ordered Ta0.5Nb0.5C (space group #123); GGA-PBE; E_mix (ref. TaC and NbC, both Fm-3m): -3.180 meV atom⁻¹